Simulation summary

1. (H₃O)Cl·5H₂O (Pbcm, no. 57): r2SCAN+rVV10 b-axis hole mass mh,b 7.1 mₑ, hole effective mass along a 8.7 mₑ
2. RbCeCoO₄ (P2₁/m, no. 11): r2SCAN+U hole effective mass along a 4.9 mₑ, b-axis hole mass mh,b 23 mₑ
3. SrPuO₂Cl (P2₁/m, no. 11): r2SCAN b-axis hole mass mh,b 28 mₑ, hole effective mass at 4° from the a axis 43 mₑ
4. K3NaNp2O9 (P-3m1): r2SCAN valence-band hole effective mass within the ab plane 5.4 mₑ, effective hole mass along the crystallographic c axis 1.9 mₑ